DFT results

Within r2SCAN on r2SCAN+rVV10 geometries, a surface Hf atom (bonded to 6 O, and to Cl of the adsorbate; 3.3 Å below the adsorbate-free surface's top heavy atom) beside intact adsorbed SiMe3Cl on amorphous HfO2 with 6.7 OH groups/nm² (adsorbed at a surface density of 0.84 × 10¹⁴ per cm²) (remark: one small patch, and a learned potential made the glass) is found to have a net Bader charge of the hafnium atom in the ground state of 2.60 e and a q_Bader(Hf) with the core hole (hole charge included) of 2.74 e.